Calculated properties

- Ga2AlBSb4 [P3m1], +2% biaxial strain in the (0001) plane, other dimensions held: MACE-MPA-0 (machine-learned potential) wavenumber of the lowest-lying optical phonon at the Brillouin zone centre (negative if imaginary) 40.11 1/cm
- Nb8Ag [I4/mmm], -0.5% biaxial strain in the (001) plane: r2SCAN wavenumber of the lowest-lying optical phonon at the Brillouin zone centre (negative if imaginary) 107.8 1/cm
- hafnium tin sulfide HfSnS4 [P-3m1, #164]: r²SCAN+D3(BJ) wavenumber of the lowest-lying optical phonon at the Brillouin zone centre (negative if imaginary) 24.25 1/cm, average κL at 300 K 11.29 W m⁻¹ K⁻¹, κL perpendicular to c at 300 K 16.18 W m⁻¹ K⁻¹, lattice thermal conductivity (κxx + κyy + κzz)/3 at 300 K with one isotope per element 11.47 W m⁻¹ K⁻¹
- BiMoN3 [Cmcm], -3% biaxial strain in the (001) plane: WC wavenumber of the lowest-lying optical phonon at the Brillouin zone centre (negative if imaginary) 67.90 1/cm
- NaSe [C2/m], on the lattice of NaS: PBEsol wavenumber of the lowest-lying optical phonon at the Brillouin zone centre (negative if imaginary) -35.92 1/cm
- CsCuC2 [P4/mmm]: LDA wavenumber of the lowest-lying optical phonon at the Brillouin zone centre (negative if imaginary) 13.14 1/cm
- Hf2ZrTi3N6 [C2/m], at 6 GPa: r2SCAN wavenumber of the lowest-lying optical phonon at the Brillouin zone centre (negative if imaginary) 90.41 1/cm
- delafossite CuAlO2 [R-3m, #166]: MACE-MPA-0 (machine-learned potential) wavenumber of the lowest-lying optical phonon at the Brillouin zone centre (negative if imaginary) 149.1 1/cm